With DFT-HSE06, we obtain for Ti on Hf's site in HfZrO4 in Pc (polar orthorhombic phase, Hf and Zr in alternate (001) planes, charge -1, spin 1/2, about C1 symmetry, nucleus: Zr with 7 O at 2.05 to 2.25 Å, 3.42 Å from the atom with the most spin) an integrated spin magnetization in the atom's Voronoi volume of 0.002 electrons, a site-projected net spin of s character (PAW sphere) of 0.001 electrons and a d-orbital spin population in the atom's PAW sphere of 0.001 electrons.
With r²SCAN on HSE06 geometries, we obtain for hydrogen at an interstitial site neighboring a substitutional phosphorus impurity at the silicon site (H(i)–P(Si)) in 4H-SiC in P6_3mc, no. 186 (4H polytype, charge +1, spin 1/2, on the hexagonal site of Si, about C3v symmetry, nucleus: C with 4 Si at 1.86 to 1.89 Å, 4.36 Å from the atom with the most spin, mean of 3 alike) (remark: this charge is never the stable one) an integrated spin magnetization in the atom's Voronoi volume of 0.022 electrons.
With PBEsol on HSE06 geometries, we obtain for cobalt at an interstitial site (Co(i)) in monoclinic HfO2 (charge 0, spin 1/2, about C1 symmetry, nucleus: Hf with 7 O at 2.06 to 2.28 Å and 1 Co at 2.71 Å, 2.71 Å from the atom with the most spin) an integrated spin magnetization in the atom's Voronoi volume of -0.030 electrons.
Calculations on chromium at an interstitial site neighboring a substitutional carbon impurity (Cr(i)–C(Si)) in diamond cubic Si in Fd-3m, no. 227 (charge 0, spin 2, about Cs symmetry, nucleus: C with 3 Si at 1.91 to 1.94 Å and 1 Cr at 2.08 Å, part of the defect, 2.08 Å from the atom with the most spin) with DFT-HSE06 yield an integrated spin magnetization in the atom's Voronoi volume of -0.063 electrons, a site-projected net spin of s character (PAW sphere) of -0.010 electrons and a p-projected spin magnetization within the atom's PAW sphere of -0.053 electrons.
Calculations on a substitutional tin impurity at the silicon site neighboring a substitutional nitrogen impurity at the oxygen site (Sn(Si)–N(O)) in α-quartz SiO2 in P3_221, no. 154 (charge 0, spin 1/2, about C1 symmetry, nucleus: Si with 3 O at 1.60 to 1.62 Å and 1 N at 1.71 Å, 1.71 Å from the atom with the most spin) with r²SCAN on HSE06 geometries yield an integrated spin magnetization in the atom's Voronoi volume of 0.004 electrons.
With r²SCAN on HSE06 geometries, we obtain for platinum at an interstitial site (Pt(i)) in beta-Si3N4 (charge +1, spin 1/2, about Ci symmetry, nucleus: Pt with 6 N at 2.40 to 2.67 Å, part of the defect and with the most spin) an integrated spin magnetization in the atom's Voronoi volume of 0.675 electrons.